Q: What does r2SCAN give for Mg migration by the vacancy mechanism in Ir in Fm-3m (fcc, on Ir's site, paired with a vacancy of Ir)?
A: The migration barrier (in all three dimensions) is 2.68 eV, the top of the highest hop in which the guest moves is 0.80 eV, the activation energy of diffusion is 4.35 eV, the vacancy formation energy is 1.58 eV and the solute-vacancy binding energy (positive if they attract) is -0.09 eV.

Task: estimate the HSE06 result for interstitial tin (Sn<sub>i</sub>) diffusion in BAs in F-43m (zinc-blende, doubly positive) (remark: r2SCAN's barrier changed by +1.13 eV from the smaller supercell to the larger, so it may not be converged in the cell's size; In r2SCAN the search met a form with two or more host atoms on other elements' sites, 2.9 eV under the path's top).
Answer: migration barrier (in all three dimensions) 3.09 eV

Q: What does RPA+ on HSE06's orbitals give for the fluorine–vacancy pair moving on the oxygen sublattice in La<sub>2</sub>O<sub>3</sub> (hexagonal, singly positive) (remark: At the highest saddle the closed shell isn't the lowest electronic state; In r2SCAN a state with 2 unpaired electrons is lower at the lowest form or the saddle, and no path was calculated in it; this method missed its lab check)?
A: The migration barrier (within the (0 0 1) plane) is 1.95 eV.

Task: estimate the RPA+ on HSE06's orbitals result for Pd migration by the interstitial mechanism in ZnS (zinc-blende, charge 0) (remark: this method missed its lab check).
Answer: migration barrier (in all three dimensions) 0.45 eV

Q: What does r²SCAN on a learned potential's paths give for copper vacancy hopping in chalcopyrite GaCuSe<sub>2</sub> (ion charge: 1, path: the easiest)?
A: The migration barrier is 0.99 eV.

Task: estimate the r²SCAN on a learned potential's paths result for lutetium vacancy hopping in zircon-type VLuO<sub>4</sub> (ion charge: 3, path: the easiest).
Answer: migration barrier 2.30 eV

Q: What does HSE06 give for Zn migration by the interstitial mechanism in AlAs in F-43m (zinc-blende, charge +2)?
A: The migration barrier (in all three dimensions) is 0.61 eV.

Q: What does HSE06 give for interstitial molybdenum (Mo<sub>i</sub>) diffusion in GaP (net charge 0) (remark: If the spin changes on the way, to 4 unpaired electrons, the barrier in r2SCAN could be as low as 1.72 eV; If the spin changes on the way, to 4 unpaired electrons, the barrier in HSE06 could be as low as 1.74 eV; If the spin changes on the way, to 2 unpaired electrons, the barrier in r2SCAN in the smaller cell could be as low as 2.10 eV)?
A: The migration barrier (in all three dimensions) is 2.45 eV.